- Cd₂HgF₆ (#71): DD-r2SCANH with spin-orbit coupling DD-r²SCANH E_g(min. direct) − E_g(fundamental) 0.02 eV
- LiSiBO₄ (#7): DD-r2SCANH DD-r²SCANH E_g(min. direct) − E_g(fundamental) 0.15 eV
- InO(OH) (indium oxyhydroxide) (#31): DD-r2SCANH with spin-orbit coupling DD-r²SCANH E_g(min. direct) − E_g(fundamental) 0.00 eV
- Pb₂TlBr₄Cl₃ (#12): DD-r2SCANH with spin-orbit coupling DD-r²SCANH E_g(min. direct) − E_g(fundamental) 0.00 eV
- stishovite (SiO2) (P42/mnm): DD-r2SCANH DD-r²SCANH E_g(min. direct) − E_g(fundamental) 0.00 eV
- IrCoCl₆ (#15): DD-r2SCANH with spin-orbit coupling DD-r²SCANH E_g(min. direct) − E_g(fundamental) 0.02 eV
- LiI·H₂O (#63): DD-r2SCANH with spin-orbit coupling DD-r²SCANH E_g(min. direct) − E_g(fundamental) 0.00 eV
- Bi₂CsF₇ (#15): DD-r2SCANH with spin-orbit coupling DD-r²SCANH E_g(min. direct) − E_g(fundamental) 0.06 eV
- Ca₂Li₂O₃ (#166): DD-r2SCANH DD-r²SCANH E_g(min. direct) − E_g(fundamental) 0.42 eV
- delafossite CuAlO2 (R-3m): DD-r2SCANH with spin-orbit coupling DD-r²SCANH E_g(min. direct) − E_g(fundamental) 0.51 eV
- ScZn₂O₂N (#164): DD-r2SCANH with spin-orbit coupling DD-r²SCANH E_g(min. direct) − E_g(fundamental) 0.00 eV
- InGeTaO₆ (#149): DD-r2SCANH with spin-orbit coupling DD-r²SCANH E_g(min. direct) − E_g(fundamental) 0.07 eV